Calculated properties

With r2SCAN+rVV10, we obtain for the orthorhombic Bi2O2S(011)/cubic Ge(100) interface a work of interfacial separation of 0.843 J/m², a d_min (film–substrate) of 1.95 Å and an interfacial dipole energy of -1.63 eV. Calculations on the tetragonal BaO2(110)/monoclinic Zn3Mo2O9(001) interface with r2SCAN+rVV10 yield a work of interfacial separation of 0.683 J/m², a d_min (film–substrate) of 1.97 Å and an interfacial dipole energy of -1.63 eV. With r2SCAN+rVV10, we obtain for the orthorhombic Te2SO7(110)/trigonal AgScSe2(10-12) interface a work of interfacial separation of 0.602 J/m², a d_min (film–substrate) of 2.01 Å and an interfacial dipole energy of 0.164 eV. Calculations on Fm-3m CsF(110) on R-3c Al2O3(0001) with r2SCAN+rVV10 yield a work of interfacial separation of 1.54 J/m², a d_min (film–substrate) of 1.73 Å and an interfacial dipole energy of -1.78 eV. With r2SCAN+rVV10, we obtain for Cu(111) on YPO4(100) (zircon structure) (remark: this method failed a lab check: a work of adhesion's change between two substrates) a work of separation (WoS) of 0.740 J/m², a work of adhesion (capped at twice the metal surface energy) of 0.744 J/m² and a Young's contact angle of 127 °. With r2SCAN+rVV10, we obtain for the tetragonal MoSi2(101)/cubic La2Hf2O7(110) interface (remark: this method failed a lab check: work of separation) a work of interfacial separation of 0.876 J/m². With r2SCAN+rVV10, we obtain for the cubic YP(100)/cubic ZrN(100) interface a work of interfacial separation of 1.21 J/m², a d_min (film–substrate) of 2.75 Å and a V_CPD of 1.93 eV. Calculations on the CsCl-type ThTe(110)/tetragonal Co2B(101) interface with r2SCAN+rVV10 yield a work of interfacial separation of 3.13 J/m², a d_min (film–substrate) of 2.51 Å and a V_CPD of -1.88 eV. With r2SCAN+rVV10, we obtain for the rhombohedral NaHoS2(0001)/orthorhombic Ag2BaSnSe4(001) interface a work of interfacial separation of 0.492 J/m², a d_min (film–substrate) of 2.49 Å and an interfacial dipole energy of -1.92 eV. Calculations on the cubic Rb2PtCl6(111)/hexagonal MoSe2(0001) interface with r2SCAN+rVV10 yield a work of interfacial separation of 0.307 J/m², a d_min (film–substrate) of 3.73 Å and an interfacial dipole energy of -0.139 eV. Calculations on the orthorhombic W2C(010)/orthorhombic Mo2C(010) interface, lattice match 3 with r2SCAN+rVV10 yield a work of interfacial separation of 7.58 J/m², a d_min (film–substrate) of 2.10 Å and a V_CPD of 0.318 eV. Calculations on Pa-3 RuTe2(100) on P4/nmm ThOTe(001) with r2SCAN+rVV10 yield a work of interfacial separation of 0.263 J/m², a d_min (film–substrate) of 3.54 Å and an interfacial dipole energy of -0.0604 eV. With r2SCAN+rVV10, we obtain for the orthorhombic Ag2SO4(001)/tetragonal Ba2ZrO4(001) interface a work of interfacial separation of 0.757 J/m², a d_min (film–substrate) of 2.10 Å and an interfacial dipole energy of 1.84 eV. Calculations on Pm-3m K3OI(110) on Pm-3m BaSnO3(110) with r2SCAN+rVV10 yield a work of interfacial separation of 0.593 J/m², a d_min (film–substrate) of 2.62 Å and an interfacial dipole energy of -3.09 eV. With r2SCAN+rVV10, we obtain for the hexagonal Si3N4(10-10)/cubic SrTiO3(110) interface a work of interfacial separation of 1.72 J/m², a d_min (film–substrate) of 1.63 Å and an interfacial dipole energy of 0.833 eV. With r2SCAN+rVV10, we obtain for the orthorhombic W2C(111)/cubic Nb3Al2C(100) interface a work of interfacial separation of 4.97 J/m², a d_min (film–substrate) of 2.10 Å and a V_CPD of 0.239 eV. Calculations on the orthorhombic ThS2(001)/zircon-type GdVO4(100) interface with r2SCAN+rVV10 yield a work of interfacial separation of 0.650 J/m², a d_min (film–substrate) of 2.45 Å and an interfacial dipole energy of 1.04 eV. Calculations on the tetragonal Nb3Si2(110)/tetragonal Ba2CaWO6(112) interface with r2SCAN+rVV10 (remark: this method failed a lab check: work of separation) yield a work of interfacial separation of 2.28 J/m². Calculations on R-3m MgAl2Se4(0001) on R-3m GeSb2Te4(0001) with r2SCAN+rVV10 yield a work of interfacial separation of 0.219 J/m², a d_min (film–substrate) of 3.84 Å and an interfacial dipole energy of -0.0703 eV. Calculations on the cubic ZnSe(111)A/SnSe(100) (Pnma) interface with r2SCAN+rVV10 yield a work of interfacial separation of 0.402 J/m², a d_min (film–substrate) of 2.73 Å and an interfacial dipole energy of 0.287 eV. With r2SCAN+rVV10, we obtain for the Pt(001)/Sr-terminated orthorhombic perovskite-structured SrHfO3(101) interface (remark: this method failed a lab check: a work of adhesion's change between two substrates) a work of separation (WoS) of 1.58 J/m², a work of adhesion (capped at twice the metal surface energy) of 1.58 J/m² and a Young's contact angle of 112 °. With r2SCAN+rVV10, we obtain for the CsCl-type TbZn(110)/trigonal Cs2PtC2(10-10) interface, lattice match 2 (remark: this method failed a lab check: work of separation) a work of interfacial separation of 0.322 J/m². Calculations on the perovskite YScO3(100)/cubic AlP(110) interface with r2SCAN+rVV10 yield a work of interfacial separation of 1.99 J/m², a d_min (film–substrate) of 1.79 Å and an interfacial dipole energy of -1.28 eV. Calculations on the cubic SrS(100)/orthorhombic SrCaSi(100) interface with r2SCAN+rVV10 yield a work of interfacial separation of 0.650 J/m², a d_min (film–substrate) of 2.79 Å and an interfacial dipole energy of -0.174 eV. With r2SCAN+rVV10, we obtain for P213 RuSi(110) on F-43m InSb(110) a work of interfacial separation of 1.97 J/m², a d_min (film–substrate) of 2.74 Å and an interfacial dipole energy of 1.27 eV. With r2SCAN+rVV10, we obtain for P42/mnm TaO2(100) on R-3c GaF3(0001) (remark: this method failed a lab check: work of separation) a work of interfacial separation of 2.60 J/m². With r2SCAN+rVV10, we obtain for the bcc Nb(111)/fcc Rh(111) interface a work of interfacial separation of 4.88 J/m², a d_min (film–substrate) of 2.47 Å and a V_CPD of -1.31 eV. Calculations on the Cu(111)/N-terminated TaN(11−21) (ε-TaN type) interface with r2SCAN+rVV10 yield a work of separation (WoS) of 2.41 J/m², a work of adhesion (capped at twice the metal surface energy) of 2.41 J/m², a Young's contact angle of 72.6 ° and an interface distance d_int of 1.23 Å. With r2SCAN+rVV10, we obtain for the cubic GaN(111)A/hexagonal WSe2(0001) interface a work of interfacial separation of 0.619 J/m², a d_min (film–substrate) of 2.80 Å and an interfacial dipole energy of 0.254 eV. Calculations on the orthorhombic Ru4Si3(001)/hexagonal V2AlC(0001) interface, lattice match 2 with r2SCAN+rVV10 yield a work of interfacial separation of 5.05 J/m², a d_min (film–substrate) of 2.39 Å and a V_CPD of -0.328 eV. Calculations on Pmmn Cu3Sn(100) on R-3c TeO3(0001), fit 2 with r2SCAN+rVV10 (remark: this method failed a lab check: work of separation) yield a work of interfacial separation of 2.80 J/m². Calculations on the rock-salt LiF(100)/monoclinic Gd3BiO3(20-1) interface, lattice match 2 with r2SCAN+rVV10 yield a work of interfacial separation of 0.358 J/m², a d_min (film–substrate) of 2.29 Å and an interfacial dipole energy of -3.23 eV.